formula, symmetry, theory, remark, energy of mixing from HfTiMoCu and HfTiWCu in the F-43m structure [meV/atom]
Hf3Ti3MoW2Cu3, Imm2, AM05, doubtful: it includes the strain energy of another functional's geometry, -1.02
orthorhombic Hf3Ti3Mo2WCu3, Imm2, r2SCAN+rVV10+SOC, doubtful: it includes the strain energy of another functional's geometry, -1.611